DFT results

According to DFT (LDA), Ti-site Hf in Ti2Pt3Ni3 [Pmmm] (1 in 8) (remark: doubtful: it includes the strain energy of another functional's geometry) has a substitution energy of -0.4 eV.
At the r²SCAN-L level, Ta-site Zr in HfTaN [P4/nmm] (1 in 8) (remark: doubtful: it includes the strain energy of another functional's geometry) shows a substitution energy of 0.4 eV.
According to DFT-PBEsol, Pb substituting for In in SrInB2O6 [R-3] (1 in 4) has a substitution energy of 0.4 eV.
According to DFT (LDA), Ag-site Hg in AgH3NBr [P21/m] (1 in 8) (remark: doubtful: it includes the strain energy of another functional's geometry) has a substitution energy of 0.7 eV.
According to DFT-r2SCAN, In-site Cd (site 1 of 3) in IrIn6 [P4/mmm] (1 in 24) has a substitution energy of 0.0 eV.
At the DFT-PBEsol level, Pd-site Pt in LaPdCuSn2 [Cmme] (1 in 6) shows a substitution energy of -0.2 eV.
At the PET-OMat-S (machine-learned potential) level, Sn substituting for Al (site 1 of 5) in In2Al5As6Sb [Cm] (1 in 10) shows a substitution energy of 1.0 eV.
According to DFT-HSE06, Si-site Sb (site 1 of 2) in Ba2NiSi3 [P-62m] (1 in 18) has a substitution energy of -0.3 eV.
At the r²SCAN+rVV10+SOC level, Cu-site Pt (6-fold site) in LaCu7O12 [Im-3] (1 in 14) (remark: doubtful: it includes the strain energy of another functional's geometry) shows a substitution energy of -0.5 eV.
At the PET-OMat-S+D3(BJ) (machine-learned potential) level, Hg-site Au in ordered Cd0.5Hg0.5Se0.25Te0.75 [Pmm2] (1 in 8) shows a substitution energy of 0.7 eV.
At the MS-B86bl level, Si substituting for P (site 1 of 3) in In2Ga2P3Sb [P3m1] (1 in 12) (remark: doubtful) shows a substitution energy of 1.3 eV.
At the DFT-PBEsol level, Ga-site Cd (site 2 of 2) in ordered In0.6Ga0.4As0.2Sb0.8 [C2] (1 in 6) shows a substitution energy of 0.5 eV.
At the DFT (LDA) level, vanadium-site W in VCuAl [P4/nmm] (1 in 8) (remark: doubtful: it includes the strain energy of another functional's geometry) shows a substitution energy of 0.3 eV.
According to BEEF-vdW, Ga-site Al (5-fold site) in SrPtCuGa2 [Cmme] (1 in 12) (remark: doubtful: it includes the strain energy of another functional's geometry) has a substitution energy of 0.1 eV.
At the optB88-vdW level, Nb-site Sb in a sheet of HfNb2Se6 (1 in 6) (remark: doubtful: it includes the strain energy of another functional's geometry) shows a substitution energy of 2.2 eV.
At the PET-MAD-S 1.6+D3(BJ) (machine-learned potential) level, As-site Se (next to 4 In) in ordered In0.75Al0.25As0.5Sb0.5 [Pmm2] (1 in 8) shows a substitution energy of -0.4 eV.